At the DFT-PBEsol level, ReW3 [P2/m] (+1% biaxial strain parallel to (001)) shows a lattice constant a of 2.747 Å, a unit-cell parameter b of 4.479 Å, a c-axis lattice parameter of 5.151 Å, a mass density of 19.64 g/cm^3, an average nearest-neighbour interatomic distance of 2.691 Å and a minimum distance from W to its nearest neighbors of 2.686 Å.

At the DFT-PBE level, Fe10NdSi2 [Immm] shows a lattice constant a of 4.721 Å, a unit-cell parameter b of 8.395 Å and a c-axis lattice parameter of 8.448 Å.